Simulation summary

[DFT-r2SCAN] low-density amorphous InGaZnO4 (5.53 g/cm³), O atom (bonded to 1 Ga and 3 Zn; 2.75 Å from the defect) at an O vacancy holding one H (charge +1; as H on metal; the missing O was bonded to 1 In, 1 Ga and 1 Zn; nearest metals Ga at 1.7 Å, Zn at 2.0 Å, In at 2.3 Å, Ga at 2.8 Å and Ga at 3.3 Å) (remark: not checked against measurements; a learned potential made the glass; includes a lasting rearrangement of the glass; without the cell's charged background, about 0.2 eV higher per unit of positive charge; with the core hole its sign may differ): initial-state O 1s core-level binding energy shift relative to the O average in the defect-free film = 0.49 eV, O 1s binding energy shift without final-state effects, relative to the same atom in the absence of the defect = 0.23 eV